* amorphous Si3N4 with 4.3 NH2 and 4.3 NH per nm², reaction Mo(CO)6 → Mo(CO)5* + CO at a full inhibitor layer of hexafluoroacetylacetone (enol) (bound by Hhfac + NH2* → C5HO2F6* + NH3; 1.7 per nm²), less one molecule per cell,, 1.16 nm² cell: r2SCAN+rVV10 (remark: one patch of a glass that a learned potential made; the slab has a lower form) reacting Mo-N distance at the transition state 2.87 Å, reacting Mo-C distance at the transition state 2.73 Å
* clean TiN(100), reaction Mo(NtBu)2(NMe2)2 → Mo(NtBu)2(NMe2)* + NMe2* (Mo(NtBu)2(NMe2)2 = bis(tert-butylimido)bis(dimethylamido)molybdenum) at a full inhibitor layer of ethanol (bound by EtOH → C2H5O* + ½ H2; 6.7 per nm²), less one molecule per cell,, 1.78 nm² cell: r2SCAN+rVV10 reacting Mo-N distance at the transition state 2.87 Å, reacting N-Ti distance at the transition state 2.29 Å
* bare W(110), reaction Mo(NtBu)2(NMe2)2 → Mo(NtBu)2(NMe2)* + NMe2* (Mo(NtBu)2(NMe2)2 = bis(tert-butylimido)bis(dimethylamido)molybdenum) at a full inhibitor layer of (dimethylamino)trimethylsilane (bound by SiMe3(NMe2) → SiC5H14N* + ½ H2; 2.0 per nm²), 1.48 nm² cell: r2SCAN+rVV10 (remark: an unconfirmed saddle; the inhibitors move aside, over an unknown barrier) reacting Mo-N distance at the transition state 2.67 Å, reacting N-W distance at the transition state 2.47 Å
* clean Mo(110), reaction Mo(NMe2)4 → Mo(NMe2)3* + NMe2* (Mo(NMe2)4 = tetrakis(dimethylamido)molybdenum) at a full inhibitor layer of acetic acid (bound by AcOH → C2H3O* + O* + ½ H2; 3.9 per nm²), less one molecule per cell,, 1.54 nm² cell: r2SCAN+rVV10 transition-state Mo-N distance of the reacting pairs, shorter of the two 2.16 Å, longer reacting Mo-N distance at the transition state 2.84 Å, reacting Mo–Mo distance in the transition state 3.22 Å
* a-SiO2 slab with 4.1 surface OH per nm², reaction [C6H4N3]* + Mo(CO)6 → [C6H4N3]Mo(CO)5* + CO at a full inhibitor layer of benzotriazole (bound by benzotriazole + OH* → C6H4N3* + H2O; 2.1 per nm²), 1.45 nm² cell: r2SCAN+rVV10 (remark: an unconfirmed saddle; one patch of a glass that a learned potential made; the slab has a lower form) reacting Mo-N distance at the transition state 2.84 Å, reacting Mo-C distance at the transition state 2.71 Å